Simulation summary

According to r²SCAN+rVV10//rev-vdW-DF2, cyclo-C(CH2CH3)CH2CH2CHCH adsorbed on Ni(111) (remark: the same calculation in rev-vdW-DF2 missed its lab check) has a formation energy relative to CH4(g) and H2(g) of 5.74 eV. According to rev-vdW-DF2, the formation of CH3C(O)CHC(CH2)O* and H* from acac* on the Ru(10-11) slab (acac: acetylacetonate) (remark: this method missed its lab check) has an Ea from the adsorbed reactant of 0.14 eV. At the ωB97M-V//ωB97X-D3(BJ) level, the fragmentation of gaseous CrO2F⁺ to CrO2⁺ and a neutral F atom (remark: not checked against measurements; the double hybrid and the other functionals disagree; unsure, as CCSD(T) disagrees) shows a D(0 K) of 3.45 eV. According to rev-vdW-DF2, the CH3CCH adsorbate on Ir(111) has a d_min(C–Ir), adsorbate C to surface Ir of 2.03 Å, a C–H bond distance in the adsorbate of 1.10 Å and a d_max(C-C) within the adsorbate of 1.50 Å.